{"compound": "PbGe3O8", "space_group": "Cmmm", "system": "on the lattice of SnGe3O8", "method": "HLE17", "calculated min. direct gap [eV]": 1.062}
{"compound": "Cr₄TaTi", "space_group": "F4̄3m", "method": "HSE03+SOC", "atomic volume [Å^3/atom]": 13.2}
{"compound": "Al₂Ba₂CuZn", "space_group": "P6̄m2", "method": "DFT-PBEsol", "remark": "without LO-TO splitting", "highest Γ-point phonon frequency [1/cm]": 265}
{"compound": "Pb2CdI6", "space_group": "P-31m", "method": "rVV10", "atomic volume [Å^3/atom]": 41.0}
{"compound": "AlB₄Mo", "space_group": "P6/mmm", "method": "DFT (LDA)", "heat of formation [eV/atom]": -0.21}
{"compound": "TiP-type AsZr", "system": "+1.8% shear strain between [11-20] and [0001]", "method": "WC", "N(E) within ~0.2 eV of E_F [states/eV per atom]": 0.322}
{"compound": "SbTe₂", "space_group": "C2/m", "method": "HSE06+D3(BJ)", "calculated band gap E_g [eV]": 0.42}
{"compound": "CoFe₂Sn₃", "space_group": "Cmmm", "method": "DFT-r2SCAN", "lowest optical phonon frequency at Γ (imaginary shown as negative) [1/cm]": 78.63}